Calculated properties

crystal; symmetry; system; theory; remark; result
Si(100)-(2×1):H with one H on each dimer atom; -; etch step (*Si)2(*SiH)SiF + H2O(g) → (*Si)(*SiH)SiF(OH) + *SiH (H2O breaking the Si-Si back bond), 1.18 nm² cell; transition-state theory on ωB97M-V//r2SCAN+rVV10 with a CCSD(T) cluster correction; r2SCAN+rVV10 missed its lab check on barriers; "common logarithm of the reaction frequency per free site in s⁻¹ at 25 °C, gas supplied at 1 Torr -18.9; common logarithm of the reaction frequency per free site in s⁻¹ at 250 °C, gas supplied at 1 Torr -9.9; common logarithm of the reaction frequency per free site in s⁻¹ at 600 °C, gas supplied at 1 Torr -4.9; log10(k/s⁻¹) from the adsorbed state at 25 °C -14.5; log10(k/s⁻¹) from the adsorbed state at 250 °C -3.4; log10(k/s⁻¹) from the adsorbed state at 600 °C 2.5"
gaseous ZrBr3; -; name: zirconium tribromide; ωB97M-V//ωB97X-D3(BJ); -; cation relaxation energy (E_relaxed − E_neutral geometry) -0.19 eV
freestanding ZrO₂ membrane with (001) faces and 6 cation layers, derived from the monoclinic P21/c polymorph; -; with 1 × (O replaced by 2 F) on each face per 27 Å² cell; r2SCAN+rVV10; not checked against measurements; "percentage change from bulk in the separation of cation layers 1 and 2 (labelled from the surface inwards, mean of upper and lower faces) -0.2 %; percentage change from bulk in the separation of cation layers 2 and 3 (labelled from the surface inwards, mean of upper and lower faces) 0.4 %; percentage change from bulk in the separation of cation layers 3 and 4 (labelled from the surface inwards, mean of upper and lower faces) 0.3 %"
alpha-Al2O3; R-3c; La on Al's site; DD-RSH-CAM; -; "shortest La–O separation, defect charge 0 2.12 Å; displacement of La from the lattice site in charge state 0 0.54 Å"
InAl3P4; P-43m; Ag on Al's site, an ordered alloy; r2SCAN with HSE06 band edges; "less sure for a partly filled d or f shell; may be too deep; the host's gap may be too narrow"; "(+1/0) thermodynamic transition level above the valence band edge 0.33 eV; (+1/0) thermodynamic transition level below the conduction band edge 2.08 eV"
gas-phase dissociative electron attachment e⁻ + ZnMe(CH2tBu) → ZnMe + CH2tBu⁻; -; -; r2SCAN-D4//ωB97X-D3(BJ); not checked against measurements; thermodynamic threshold (T = 0 K) 2.84 eV
H adsorbed on clean Ir(100), coverage 13.6 nm⁻²; -; reaction 1/2 H2(g) → H(surface), 1.18 nm² cell; rev-vdW-DF2//r2SCAN+rVV10; r2SCAN+rVV10 missed its lab check; "average reaction energy from zero to this coverage -0.67 eV; ΔE_r averaged over the coverage interval starting at 10.2 nm⁻² and ending at this coverage -0.69 eV"
the aqueous reaction HF + Ge(OH)3(OGe(OH)3) → GeF(OH)3 + Ge(OH)4; -; undissociated molecules at 1 mol/L in pure water, no explicit solvent; LC-ωPBE-D3(BJ)/SMD//B3LYP-D4; "checked against only a few measurements; the continuum hydrates HF too weakly"; ΔG_rxn at 25 °C -28.6 kJ mol⁻¹